Simulation summary

| crystal | symmetry | system | method | result |
|---|---|---|---|---|
| Zr2Ta6Rh | Immm | - | r2SCAN meta-GGA | density of states N(E) averaged over approximately E_F ± 0.4 eV 1.043 states/eV per atom; mixing enthalpy with respect to I4/mmm Zr8Rh and I4/mmm Ta8Rh 114.1 meV atom⁻¹ |
| HfNb2Sn | P21/m | (100) surface plane, 12.7 Å film | HSE12 | calculated band gap 0.0 eV |
| Ir3PtB8 | Fmm2 | - | PET-OMAD-S (machine-learned potential) | Voigt–Reuss–Hill shear modulus 68.95 GPa; Hill Young's modulus E_H 190.9 GPa; ω_max(Γ) of the simulation cell 803.5 cm-1; mixing enthalpy with respect to Pmmn IrB2 and Pmmn PtB2 2.656 meV atom⁻¹; ν_VRH 0.385; polycrystalline longitudinal elastic wave velocity v_l 5.412 km s⁻¹ |
| Zn3CdSi4As8 | C2 | - | PET-OMat-S (machine-learned potential) | formation energy per atom -0.2 eV per atom |